Calculated properties

According to HSE06 hybrid DFT, AgCuCdSnS4 [I-4, tetragonal] has an onset of strong absorption (10 per μm) of 2.145 eV, a reflectance at 589 nm of 25.88 %, a refractive index at 589 nm of 3.004, an extinction coefficient at 589 nm of 0.425, a refractive index at 193 nm of 2.530 and an extinction coefficient at 193 nm of 1.119. According to r2SCAN meta-GGA, Mg3ZnSe2S2 [Pm, monoclinic] (superlattice with a 2 + 2 repeat) has an onset of strong absorption (10 per μm) of 4.159 eV, a reflectance at 589 nm of 14.96 %, a refractive index at 589 nm of 2.261, an extinction coefficient at 589 nm of 0.000, a refractive index at 193 nm of 2.562 and an extinction coefficient at 193 nm of 1.715. At the revM06 level, CaBi2O4 [C2/m, monoclinic] shows an onset of strong absorption (10 per μm) of 5.492 eV, a reflectance at 589 nm of 12.96 %, a refractive index at 589 nm of 2.125, an extinction coefficient at 589 nm of 0.000, a refractive index at 193 nm of 3.091 and an extinction coefficient at 193 nm of 0.674. At the AM05 level, TiGeO4 [Cmmm, orthorhombic] (superlattice with a 1 + 1 repeat) shows an onset of strong absorption (10 per μm) of 3.117 eV, a reflectance at 589 nm of 21.90 %, a refractive index at 589 nm of 2.755, an extinction coefficient at 589 nm of 0.097, a refractive index at 193 nm of 2.303 and an extinction coefficient at 193 nm of 1.173. According to DD-r²SCANH, Sc2InAlN4 [Pm, monoclinic] has an onset of strong absorption (10 per μm) of 4.607 eV, a reflectance at 589 nm of 16.66 %, a refractive index at 589 nm of 2.380, an extinction coefficient at 589 nm of 0.000, a refractive index at 193 nm of 3.139 and an extinction coefficient at 193 nm of 1.237. At the r2SCAN meta-GGA level, In2SeS [P2/m] (1 + 1 superlattice) shows an onset of strong absorption (10 per μm) of 2.110 eV, a reflectance at 589 nm of 34.40 %, a refractive index at 589 nm of 3.776, an extinction coefficient at 589 nm of 0.460, a refractive index at 193 nm of 1.657 and an extinction coefficient at 193 nm of 1.976. At the r2SCAN meta-GGA level, SnGeSe4 [I-4, tetragonal] (superlattice with a 3 + 3 repeat) shows an onset of strong absorption (10 per μm) of 2.325 eV, a reflectance at 589 nm of 28.88 %, a refractive index at 589 nm of 3.323, an extinction coefficient at 589 nm of 0.032, a refractive index at 193 nm of 1.865 and an extinction coefficient at 193 nm of 1.761. According to GGA-PBEsol, K6OSeS [P3m1, trigonal] (superlattice with a 1 + 1 repeat) has an onset of strong absorption (10 per μm) of 3.029 eV, a reflectance at 589 nm of 14.07 %, a refractive index at 589 nm of 2.190, an extinction coefficient at 589 nm of 0.132, a refractive index at 193 nm of 1.210 and an extinction coefficient at 193 nm of 1.274. At the r2SCAN meta-GGA level, LaLuK2F8 [P4/mmm, tetragonal] (superlattice with a 1 + 1 repeat) shows an onset of strong absorption (10 per μm) of 8.034 eV, a reflectance at 589 nm of 4.199 %, a refractive index at 589 nm of 1.516, an extinction coefficient at 589 nm of 0.000, a refractive index at 193 nm of 1.657 and an extinction coefficient at 193 nm of 0.000. According to r2SCAN meta-GGA, K2TaNbO6 [R3m, rhombohedral] (superlattice with a 2 + 2 repeat) has an onset of strong absorption (10 per μm) of 3.501 eV, a reflectance at 589 nm of 16.58 %, a refractive index at 589 nm of 2.374, an extinction coefficient at 589 nm of 0.000, a refractive index at 193 nm of 1.357 and an extinction coefficient at 193 nm of 1.505. Measurements on KTa0.5Nb0.5O3 (alloy) find a refractive index of 2.275 (film, at 488 nm). According to r2SCAN meta-GGA, Cu2AlGaS4 [I-4, tetragonal] (superlattice with a 1 + 1 repeat) has an onset of strong absorption (10 per μm) of 2.686 eV, a reflectance at 589 nm of 23.49 %, a refractive index at 589 nm of 2.875, an extinction coefficient at 589 nm of 0.125, a refractive index at 193 nm of 2.585 and an extinction coefficient at 193 nm of 1.686. According to r²SCAN+D4, SrCdBiH [P4/nmm, tetragonal] has an onset of strong absorption (10 per μm) of 1.789 eV, a reflectance at 589 nm of 44.87 %, an extinction coefficient at 589 nm of 1.286, a refractive index at 193 nm of 0.818 and an extinction coefficient at 193 nm of 1.824. According to TM, MgZnC [P4/mmm, tetragonal] (superlattice with a 2 + 2 repeat) has an onset of strong absorption (10 per μm) of 2.052 eV, a reflectance at 589 nm of 33.19 %, a refractive index at 589 nm of 3.647, an extinction coefficient at 589 nm of 0.491, a refractive index at 193 nm of 1.816 and an extinction coefficient at 193 nm of 2.724. At the r2SCAN meta-GGA level, cubic perovskite yttrium orthoaluminate [Pm-3m, cubic] shows an onset of strong absorption (10 per μm) of 5.245 eV, a reflectance at 589 nm of 12.42 %, a refractive index at 589 nm of 2.088, an extinction coefficient at 589 nm of 0.000, a refractive index at 193 nm of 2.694 and an extinction coefficient at 193 nm of 1.275. Experiment gives YAlO3 (orthorhombic, Pnma) a refractive index of 1.938 (single crystal, at 589 nm, birefringent). At the evGW@r²SCAN level, tin diselenide (SnSe2) [I-42d, tetragonal] shows an onset of strong absorption (10 per μm) of 3.275 eV, a reflectance at 589 nm of 20.11 %, a refractive index at 589 nm of 2.626, an extinction coefficient at 589 nm of 0.000, a refractive index at 193 nm of 2.009 and an extinction coefficient at 193 nm of 1.937. Experimentally, SnSe2 (P-3m1) has a refractive index of 3.26 (at 589 nm, middle principal value). At the HSE06 hybrid DFT level, Al2Te3 [I41md] shows an onset of strong absorption (10 per μm) of 3.595 eV, a reflectance at 589 nm of 19.89 %, a refractive index at 589 nm of 2.610, an extinction coefficient at 589 nm of 0.000, a refractive index at 193 nm of 1.946 and an extinction coefficient at 193 nm of 2.305.